Calculated properties

compound  space group  case  method  remark  result
monoclinic Si5C  P2/m, #10  -  LDA  -  density of states within about 0.4 eV of the Fermi level 0.117 states/eV per atom
cubic Au3In  Pm-3m, #221  V_Au⁰ center, periodic cell with 32 atoms  r²SCAN  -  density of states within about 0.4 eV of the Fermi level 0.329 states/eV per atom
rhombohedral SnSi4Ge5  R3m, #160  Li_i⁰ center, periodic cell with 30 atoms  HSE06  doubtful  density of states within about 0.4 eV of the Fermi level 0.185 states/eV per atom
RbMnP  P4/nmm  -  HSE06  -  density of states within about 0.4 eV of the Fermi level 0.424 states/eV per atom; spin polarisation near the Fermi level 21.39 %